According to r2SCAN, Zr2Cu (space group P6222) has a density of 7.13 g/cm³, an energy above competing phases of 20 meV/atom, a cohesive energy of 5.20 eV/atom and a states at Fermi level of 1.08 per eV per atom.
According to r2SCAN, GdHfAl₆ (space group #107) has a largest atomic moment of 7.12 μB, a magnetisation of 0.00 T, a size of the spin polarisation at Fermi level of 0.0 % and a lead of parallel spins over the best other order of -20 meV per magnetic atom.
At the PBE level, YMg₂Si (space group #63) shows a net moment of 0.00 μB/atom.
According to HSE06, K₂COS₂·2H₂O (space group #1) has a calculated least direct gap of 3.97 eV.